Calculated properties

Crystal; System; Theory; Remark; Result
the aqueous cleavage of the Si-O bond of Si(OSiH3)(OH)2-OSiH3 (a cluster model of SiO2) by water (helped by NH4⁺); 3 further explicit waters, etchant at 1 mol/L, an alternative to the lowest path found, associative path; r2SCAN-D4/SMD//B3LYP-D4; this method missed its lab check; effective activation Gibbs energy at 25 °C (maximum rise above the lowest preceding minimum, reactants included) 80.0 kJ/mol
anatase (TiO2); complex formed by yttrium substituting for titanium and interstitial hydrogen, q = 0; DFT-r2SCAN; such values missed their lab check; "O 1s EB(defective) − EB(pristine) in the initial-state picture for an atom 1.1 Å from the defect centre 0.39 eV; initial-state ΔEB(O 1s) w.r.t. perfect crystal (avg. of 2 atoms at r = 2.3 Å from defect center, lower-valued of 2 site types at this r) -0.23 eV; initial-state ΔEB(O 1s) w.r.t. perfect crystal (one atom at r = 2.3 Å from defect center, higher-valued of 2 site types at this r) -0.19 eV; ΔEB(O 1s) relative to the perfect crystal (initial state, mean of 2 atoms 2.8 Å from the defect centre) 0.01 eV; initial-state O 1s BE shift vs. pristine bulk (one atom at 3.2 Å from the defect center, lower-valued of 2 distinct environments there) -0.28 eV; initial-state ΔEB(O 1s) w.r.t. perfect crystal (one atom at r = 3.2 Å from defect center, higher-valued of 2 site types at this r) 0.02 eV"
Al in place of Hf at the 180° domain wall on (100) in polar orthorhombic (Pca21) HfO2; with the tetragonal pattern reversed and the polar layers in register, charge -1, defect at (0, 0, 0) of the non-polar parent's cell, one defect per 51 Å² of wall, wall moving with oxygen crossing the cation plane; r2SCAN+rVV10; "not checked against measurements; the wall slides freely from some places; uncorrected for its images' field, which can attract the wall"; "overall energy barrier for the domain wall to pass the defect, easier direction 0.394 eV; overall DW propagation barrier across the defect site (harder direction) 0.540 eV"
clean (110)-oriented RuAl surface; Si atom (bonded to H and 3 N) of intact adsorbed SiH(NMe2)3, areal coverage of 1.00 per square nanometer; r2SCAN+rVV10; at best metastable, as a reacted form is lower; "bond distance R(Si–H) 1.47 Å; shortest Si-N bond distance 1.72 Å; Si-N bond length (max) 1.79 Å; Δz above the uppermost heavy atom of the adsorbate-free surface 3.0 Å"
gas-phase ion-pair formation e⁻ + Ga(OMe) → Ga⁺ + OCH3⁻ + e⁻; -; r2SCAN-D4//ωB97X-D3(BJ); not checked against measurements; thermochemical onset at 0 K 8.73 eV
oxygen vacancy near the interface of silicon (001) with Si4O5N2; 4.7 Å into the amorphous Si4O5N2 from interface 1, total charge 0, reaction: among the atoms of Si-Si + a free H atom, a step that forms Si-H; LC-ωPBE; "one path at one site in one model; not checked against measurements"; energy of the final state relative to the neutral site alone and a free H atom -3.37 eV
gas-phase reaction [Ca(OEt)2]2 → 2 Ca(OEt)2; -; a collision-limit estimate on r2SCAN-D4//PBE0-D3(BJ); not checked against measurements; "upper bound on log10(k∞/s⁻¹) at 200 °C -5.3; upper bound on log10(k∞/s⁻¹) at 300 °C -0.6; upper bound on log10(k∞/s⁻¹) at 400 °C 2.6"
gaseous PH2(OH); -; PBE0-D3(BJ); -; "coordination bond length P-H, central atom to ligand 1.422 Å; coordination bond length P-O, central atom to ligand 1.657 Å; IAO charge on the central P 0.45 e; q(P) of the central atom from Bader analysis 1.80 e"